r2SCAN run on orthorhombic Sc6Ir5In (Immm) finished: small-sphere absorption in water over the 400–700 nm range = 22 μm²/μm³, small-sphere absorption in water over the 700–1350 nm range = 4.2 μm²/μm³